Calculated properties

At the PBEsol level, the neutral In vacancy in InAlSe2 (Cc) (32-atom host supercell, chemical potentials taken from the elemental phases) shows an E_f of 0.74 eV.